Calculated properties

DFT-r2SCAN gives monoclinic Tl2Pb2NpO6 (C2/m) a magnetisation of 0.052 T.
DFT-r2SCAN predicts that GdBiV2O8 (I-4m2) has a magnetisation of 0.48 T.
r²SCAN+U predicts that rhombohedral HgIn2NpCl6 (R3) has a magnetisation of 0.095 T.
DFT-r2SCAN gives monoclinic FeNi3Zn (C2/m) a magnetisation of 0.95 T and a spin polarisation at Fermi level of -46 %.
r²SCAN+rVV10 predicts that triclinic C13H13ClCuN2O3 (P-1) has a magnetisation of 0.036 T.
DFT-r2SCAN predicts that Ba6Sr2Cu7CoO24 (Pmm2) has a magnetisation of 0.057 T and a spin polarisation at Fermi level of -51 %.
DFT-r2SCAN gives tetragonal CrNi2Ir (P4/mmm) a magnetisation of 0.37 T and a spin polarisation at Fermi level of 68 %.
DFT-r2SCAN gives orthorhombic CuTiVS4 (Pmma) a magnetisation of 0.19 T and a spin polarisation at Fermi level of 90 %.
r²SCAN+rVV10 gives FrAm2Cl8 (C2/m) a magnetisation of 0.43 T and a spin polarisation at Fermi level of 100 %.
DFT-r2SCAN gives Ce3AlC (Pm-3m) a magnetisation of 0.23 T and a spin polarisation at Fermi level of 39 %.
DFT-r2SCAN gives CoSn4Bi (C2/c) a magnetisation of 0.048 T and a spin polarisation at Fermi level of -13 %.
DFT-r2SCAN gives MgPaPuO6 (P-31c) a magnetisation of 0.29 T.
DFT-r2SCAN gives Na3MnTi2Se6 (P-1) a magnetisation of 0.27 T.
DFT-r2SCAN gives orthorhombic Ba5Sr (Cmmm) a magnetisation of 0.030 T and a spin polarisation at Fermi level of 12 %.
DFT-r2SCAN gives tetragonal SrY2In2 (P4/mbm) a magnetisation of 0.039 T and a spin polarisation at Fermi level of 23 %.
DFT-r2SCAN predicts that monoclinic Gd3(BO3)2F3 (C2/c) has a magnetisation of 0.50 T.
DFT-r2SCAN predicts that tetragonal U2SbN2 (I4/mmm) has a magnetisation of 0.37 T and a spin polarisation at Fermi level of 98 %.
DFT-r2SCAN gives tetragonal YZrGe (I4/mmm) a magnetisation of 0.12 T and a spin polarisation at Fermi level of -4 %.
DFT-r2SCAN gives tetragonal Ti5NbCo4 (P4/mmm) a magnetisation of 0.29 T and a spin polarisation at Fermi level of 30 %.
DFT-r2SCAN gives rhombohedral Eu3MoO6 (R-3) a magnetisation of 1.62 T and a spin polarisation at Fermi level of 100 %.
DFT-r2SCAN gives trigonal Rh2VO6 (P321) a magnetisation of 0.13 T and a spin polarisation at Fermi level of -97 %.
DFT-r2SCAN predicts that tetragonal Sc4Ir3Al (P4/mmm) has a magnetisation of 0.015 T and a spin polarisation at Fermi level of 31 %.
r²SCAN+rVV10 gives monoclinic Fe2NbSe3 (P21/m) a magnetisation of 0.46 T and a spin polarisation at Fermi level of -49 %.
DFT-r2SCAN gives monoclinic La6N5 (C2/m) a magnetisation of 0.058 T and a spin polarisation at Fermi level of -2 %.
r²SCAN+U predicts that Y2MgVO6 (R-3) has a magnetisation of 0.11 T.
r²SCAN+U gives trigonal LaScNpO6 (P-31c) a magnetisation of 0.086 T.
DFT-r2SCAN predicts that tetragonal CrNiIr2 (I4/mmm) has a magnetisation of 0.11 T and a spin polarisation at Fermi level of 52 %.
r²SCAN+U+rVV10 predicts that triclinic KHgMn2Cl8 (P-1) has a magnetisation of 0.34 T and a spin polarisation at Fermi level of 100 %.
DFT-r2SCAN predicts that orthorhombic La5Bi (Cmmm) has a magnetisation of 0.005 T and a spin polarisation at Fermi level of 5 %.
DFT-r2SCAN gives NbCrFe (Amm2) a magnetisation of 0.12 T and a spin polarisation at Fermi level of -18 %.
r²SCAN+rVV10 gives monoclinic RbK2PuBr6 (P21/c) a magnetisation of 0.16 T.
r²SCAN+rVV10 predicts that rhombohedral Ta3VMoSe10 (R3m) has a magnetisation of 0.11 T and a spin polarisation at Fermi level of -22 %.